Simulation summary

LiCuSc2S4 (space group No. 12); r2SCAN; average volume per atom 17.3 Å³/atom
Na4ZnO3 (space group No. 2); r2SCAN; average volume per atom 14.2 Å³/atom
LiIO4 (lithium periodate) (space group No. 14); r2SCAN; average volume per atom 11.1 Å³/atom
CsK2Ag3Sb2 (space group No. 166); HSE06; average volume per atom 33.8 Å³/atom
Li4Pd2PbSi (space group No. 115); r2SCAN; average volume per atom 14.8 Å³/atom
Li5ZnSnSb (space group No. 160); r2SCAN+rVV10; average volume per atom 17.1 Å³/atom
CoS2O7 (space group No. 5); r2SCAN+U; average volume per atom 12.2 Å³/atom
Ba5AuGa5 (space group No. 187); r2SCAN; average volume per atom 30.5 Å³/atom